## Cd4S3Te (space group Pmm2)
GGA-PBEsol results
calculated density: 5.244 g/cm^3
mean NN distance: 2.556 Å
a-axis lattice constant: 4.232 Å
unit-cell parameter b: 8.475 Å
lattice parameter c: 5.946 Å
mean separation ⟨d⟩ between sulfur and its 4 closest neighbors: 2.535 Å

## Hf2ZrNi3Al3 (space group Amm2, no. 38)
GGA-PBEsol results
calculated density: 8.488 g/cm^3
mean NN distance: 2.542 Å
a-axis lattice constant: 3.428 Å
unit-cell parameter b: 11.84 Å
lattice parameter c: 6.799 Å
mean separation ⟨d⟩ between zirconium and its 11 closest neighbors: 2.844 Å

## SeS5 (space group C2, no. 5)
PBE+D3(BJ) results
calculated density: 2.774 g/cm^3
mean NN distance: 2.105 Å
a-axis lattice constant: 11.79 Å
unit-cell parameter b: 4.177 Å
lattice parameter c: 7.577 Å
conventional unit-cell parameter β: 129.9 deg

## K2RbTi3P3Br6 (space group P-62m, no. 189)
GGA-PBEsol results
calculated density: 3.466 g/cm^3
mean NN distance: 2.623 Å
a-axis lattice constant: 7.227 Å
lattice parameter c: 9.319 Å
mean separation ⟨d⟩ between rubidium and its 6 closest neighbors: 3.272 Å
mean separation ⟨d⟩ between potassium and its 6 closest neighbors: 3.151 Å

## BaPbTi2O6 (space group I4mm, no. 107)
GGA-PBEsol results
calculated density: 7.065 g/cm^3
mean NN distance: 2.037 Å
a-axis lattice constant: 5.544 Å
lattice parameter c: 8.202 Å
mean separation ⟨d⟩ between barium and its 12 closest neighbors: 2.820 Å
mean separation ⟨d⟩ between lead and its 12 closest neighbors: 2.833 Å

## NaBiO3 (space group R-3c)
r²SCAN results
calculated density: 7.051 g/cm^3
mean NN distance: 2.137 Å
a-axis lattice constant: 5.718 Å
lattice parameter c: 13.97 Å
mean separation ⟨d⟩ between sodium and its 3 closest neighbors: 2.279 Å
measured: NaBiO3 (R-3): density 6.5 g/cm³ (given as relative density)

## Cr3Mo (space group Fm-3m, no. 225)
GGA-PBE results
calculated density: 8.263 g/cm^3
mean NN distance: 2.543 Å
a-axis lattice constant: 5.873 Å
mean separation ⟨d⟩ between chromium and its 8 closest neighbors: 2.543 Å
mean separation ⟨d⟩ between molybdenum and its 8 closest neighbors: 2.543 Å

## In3Al3P3Sb2As (space group P31m, no. 157)
GGA-PBE results
calculated density: 4.326 g/cm^3
mean NN distance: 2.553 Å
a-axis lattice constant: 7.275 Å
lattice parameter c: 7.007 Å
mean separation ⟨d⟩ between arsenic and its 4 closest neighbors: 2.567 Å
mean separation ⟨d⟩ between antimony and its 4 closest neighbors: 2.724 Å

## La2ScAlO6 (space group R-3, no. 148)
GGA-PBEsol results
calculated density: 6.218 g/cm^3
mean NN distance: 2.024 Å
a-axis lattice constant: 5.556 Å
lattice parameter c: 13.36 Å
mean separation ⟨d⟩ between aluminum and its 6 closest neighbors: 1.911 Å
mean separation ⟨d⟩ between scandium and its 6 closest neighbors: 2.068 Å

## Rh2Co3CuNi2 (space group Fmm2, no. 42)
GGA-PBE results
calculated density: 9.703 g/cm^3
mean NN distance: 2.539 Å
a-axis lattice constant: 5.222 Å
unit-cell parameter b: 8.329 Å
lattice parameter c: 8.870 Å
mean separation ⟨d⟩ between cobalt and its 12 closest neighbors: 2.572 Å

## Si3GeO8 (space group P-4m2, no. 115)
GGA-PBE results
calculated density: 2.163 g/cm^3
mean NN distance: 1.625 Å
a-axis lattice constant: 5.359 Å
lattice parameter c: 7.617 Å
mean separation ⟨d⟩ between silicon and its 4 closest neighbors: 1.618 Å
mean separation ⟨d⟩ between germanium and its 4 closest neighbors: 1.722 Å

## 3C-SiC (space group F-43m)
GGA-PBE results
calculated density: 3.174 g/cm^3
mean NN distance: 1.896 Å
mean separation ⟨d⟩ between silicon and its 4 closest neighbors: 1.896 Å
mean separation ⟨d⟩ between carbon and its 4 closest neighbors: 1.896 Å
measured: density 3.21 g/cm³ (β (3C), 293 K)

## Si2GeC (space group P3m1, no. 156)
GGA-PBE results
calculated density: 3.782 g/cm^3
mean NN distance: 2.048 Å
mean separation ⟨d⟩ between carbon and its 4 closest neighbors: 2.030 Å
mean separation ⟨d⟩ between germanium and its 4 closest neighbors: 2.315 Å

## Sn3Ge2Si4C3 (space group Cm, no. 8)
GGA-PBE results
calculated density: 4.825 g/cm^3
mean NN distance: 2.062 Å
a-axis lattice constant: 14.14 Å
unit-cell parameter b: 3.651 Å
lattice parameter c: 9.078 Å
conventional unit-cell parameter β: 107.4 deg

## Bi2Sb2S3TeSe2 (space group Cm, no. 8)
PBE+D3(BJ) results
calculated density: 6.598 g/cm^3
mean NN distance: 2.659 Å
a-axis lattice constant: 14.77 Å
unit-cell parameter b: 3.973 Å
lattice parameter c: 8.968 Å
conventional unit-cell parameter β: 93.86 deg

## BaCaLi2Zn2 (space group Amm2)
GGA-PBE results
calculated density: 3.512 g/cm^3
mean NN distance: 3.026 Å
a-axis lattice constant: 9.547 Å
unit-cell parameter b: 6.075 Å
lattice parameter c: 10.50 Å
mean separation ⟨d⟩ between lithium and its 12 closest neighbors: 3.261 Å

## Ga4Sb3P (space group P-43m)
GGA-PBE results
calculated density: 5.095 g/cm^3
mean NN distance: 2.542 Å
a-axis lattice constant: 6.037 Å
mean separation ⟨d⟩ between antimony and its 4 closest neighbors: 2.667 Å

## alpha-quartz GeO2 (space group P3221)
r²SCAN results
calculated density: 4.257 g/cm^3
mean NN distance: 1.746 Å
a-axis lattice constant: 4.989 Å
lattice parameter c: 5.681 Å
mean separation ⟨d⟩ between germanium and its 4 closest neighbors: 1.749 Å
measured: density 4.23 g/cm³ (trigonal, C8 type), a = 4.97, c = 5.65 Å (low-quartz structure, hexagonal)

## LuZrPtAu3 (space group Cm)
GGA-PBE results
calculated density: 15.10 g/cm^3
mean NN distance: 2.863 Å
a-axis lattice constant: 9.556 Å
unit-cell parameter b: 3.588 Å
lattice parameter c: 7.275 Å
conventional unit-cell parameter β: 111.9 deg

## CoAu (space group P4/mmm)
GGA-PBE results
calculated density: 14.56 g/cm^3
mean NN distance: 2.732 Å
mean separation ⟨d⟩ between gold and its 12 closest neighbors: 2.744 Å
mean separation ⟨d⟩ between cobalt and its 12 closest neighbors: 2.744 Å

## SnSi3Ge4 (space group P-43m, no. 215)
GGA-PBE results
calculated density: 4.321 g/cm^3
mean NN distance: 2.471 Å
a-axis lattice constant: 5.745 Å
mean separation ⟨d⟩ between silicon and its 4 closest neighbors: 2.452 Å
mean separation ⟨d⟩ between tin and its 4 closest neighbors: 2.603 Å

## MgCd3Zn4Se8 (space group P3m1, no. 156)
GGA-PBE results
calculated density: 4.955 g/cm^3
mean NN distance: 2.530 Å
a-axis lattice constant: 8.378 Å
lattice parameter c: 6.918 Å
mean separation ⟨d⟩ between cadmium and its 4 closest neighbors: 2.650 Å
mean separation ⟨d⟩ between magnesium and its 4 closest neighbors: 2.570 Å

## Cs2TlInF6 (space group Fm-3m, no. 225)
LDA results
calculated density: 5.953 g/cm^3
mean NN distance: 2.346 Å
a-axis lattice constant: 9.205 Å
mean separation ⟨d⟩ between thallium and its 6 closest neighbors: 2.547 Å
mean separation ⟨d⟩ between indium and its 6 closest neighbors: 2.056 Å

## GdCoNi4 (space group Cmmm)
GGA-PBEsol results
calculated density: 9.484 g/cm^3
mean NN distance: 2.451 Å
a-axis lattice constant: 4.885 Å
unit-cell parameter b: 8.278 Å
lattice parameter c: 3.905 Å
mean separation ⟨d⟩ between nickel and its 6 closest neighbors: 2.405 Å

## Bi2TaNb3Ge4Sb2 (space group I4mm, no. 107)
GGA-PBEsol results
calculated density: 10.15 g/cm^3
mean NN distance: 2.755 Å
a-axis lattice constant: 5.288 Å
lattice parameter c: 16.52 Å
mean separation ⟨d⟩ between niobium and its 9 closest neighbors: 2.846 Å
mean separation ⟨d⟩ between tantalum and its 9 closest neighbors: 2.839 Å

## TiAlO3 (space group R3c)
GGA-PBEsol results
calculated density: 4.306 g/cm^3
mean NN distance: 1.899 Å
a-axis lattice constant: 4.962 Å
lattice parameter c: 13.33 Å
mean separation ⟨d⟩ between aluminum and its 6 closest neighbors: 1.932 Å
mean separation ⟨d⟩ between titanium and its 6 closest neighbors: 2.042 Å

## NbSnSeS3 (space group Pm, no. 6)
PBE+D3(BJ) results
calculated density: 4.870 g/cm^3
mean NN distance: 2.505 Å
a-axis lattice constant: 5.688 Å
unit-cell parameter b: 3.532 Å
lattice parameter c: 6.565 Å
conventional unit-cell parameter β: 91.31 deg

## BaCaLiMgZn2 (space group Pm, no. 6)
GGA-PBE results
calculated density: 3.610 g/cm^3
mean NN distance: 3.057 Å
a-axis lattice constant: 6.032 Å
unit-cell parameter b: 9.687 Å
lattice parameter c: 6.117 Å
conventional unit-cell parameter β: 119.1 deg

## Sc2AlGa3N6 (space group C2/m, no. 12)
LDA results
calculated density: 5.910 g/cm^3
mean NN distance: 2.074 Å
a-axis lattice constant: 5.228 Å
unit-cell parameter b: 9.092 Å
lattice parameter c: 5.142 Å
conventional unit-cell parameter β: 109.5 deg

## Lu2Co5RuB4 (space group Cmmm, no. 65)
GGA-PBEsol results
calculated density: 10.19 g/cm^3
mean NN distance: 2.187 Å
a-axis lattice constant: 4.928 Å
unit-cell parameter b: 8.778 Å
lattice parameter c: 5.945 Å
mean separation ⟨d⟩ between cobalt and its 4 closest neighbors: 2.056 Å

## CsRbO6Cl2 (space group R3m, no. 160)
GGA-PBE results
calculated density: 3.048 g/cm^3
mean NN distance: 1.840 Å
a-axis lattice constant: 6.238 Å
mean separation ⟨d⟩ between rubidium and its 9 closest neighbors: 3.191 Å
mean separation ⟨d⟩ between cesium and its 9 closest neighbors: 3.258 Å

## PdPt2Ni3Ge2Si (space group Pm)
GGA-PBEsol results
calculated density: 11.77 g/cm^3
mean NN distance: 2.357 Å
a-axis lattice constant: 6.217 Å
unit-cell parameter b: 3.487 Å
lattice parameter c: 6.288 Å
conventional unit-cell parameter β: 118.9 deg